compound  symmetry  theory  result
AlV7  Cmmm  r²SCAN  plasma frequency 3.05 eV; rms Fermi velocity 2.03 ×10⁵ m/s; resistivity times mean free path 12.6 ×10⁻¹⁶ Ω m²; lowest plasma frequency 2.57 eV; highest plasma frequency 3.68 eV; resistivity times mean free path along best axis 9.36 ×10⁻¹⁶ Ω m²
Pt4Rh2W  C2/m  r²SCAN  elastic constant (C44) 154 GPa; elastic constant (C55) 105 GPa; elastic constant (C66) 159 GPa; elastic constant (C15) -15.5 GPa; elastic constant (C25) 1.5 GPa; elastic constant (C35) 21.7 GPa
TaNb6Pd  Pm-3  r²SCAN  formation energy -0.06 eV/atom
CdNa6F12  R-3  r²SCAN  site moments (Cd) 0.19 μB
ZnAu2Sr6  Fmmm  r²SCAN+rVV10  mean Bader basin volume (Sr) 29.8 Å³; mean Bader basin volume (Au) 47.4 Å³; mean Bader basin volume (Zn) 46.7 Å³
V2InO6  P-1  r²SCAN+U  electrons per atom (filled shells, O 2p) 4.8; band centre from the valence band top (filled shells, O 2p) -4.07 eV
Ni2YLa  Pmc2_1  r²SCAN  mean Bader charge (La) 1.10 e; mean Bader charge (Y) 1.48 e; mean Bader charge (Ni) -1.29 e
Mn4TaZr  R3m  r²SCAN  field gradient Vzz (Zr) -1.95 ×10²¹ V/m²; field gradient's asymmetry (Zr) 0.00; quadrupole coupling size (Zr) 8.31 MHz; highest NQR line (Zr) 2.49 MHz; field gradient Vzz (Ta) -4.77 ×10²¹ V/m²; field gradient's asymmetry (Ta) 0.00